Simulation summary

formula  space group  functional  assured density-of-states mass of the electrons in HSE06 [mₑ]  least vertical distance from the electrons' band to the next, near its edge, in HSE06, up to 5 eV [eV]
orthorhombic zinc silicon nitride (ZnSiN2)  No. 26  HSE06  0.34  1.98